Computed values

MoSi2 deposited by thermal ALD (MoBr4 pulse, then Si2H6 pulse) on Mo/Si-terminated tetragonal MoSi2(110), doses: 10 Pa for 2 s then 100 Pa for 10 s, with 5 s purges by a mean-field microkinetic model on r2SCAN+rVV10//rev-vdW-DF2 (worse than guessing on published processes) (remark: this model missed its lab check; growth from the precursor alone may be false; self-limited growth; the outcome rests on a by-product's vapour pressure, which is very unsure) → net Mo atom uptake per ALD cycle at 400 °C 7.6 atoms/nm², net Si atom uptake per ALD cycle at 400 °C 15 atoms/nm²